DFT results

compound & space group & system & theory & result \\
\hline
B1 lead sulfide & - & temperature: 300, bands: hse06, carriers: holes, doping: 19 & r2SCAN's bands fitted to HSE06's (with spin-orbit coupling) & energy gap Eg of the band structure used, at the HSE06+SOC level 0.32 eV \\
Pt2Re & P-3m1 & - & LDA & D_calc 21.95 g/cm^3; formation energy with respect to competing phases 89 meV/atom; DOS at EF 0.93 per eV per atom \\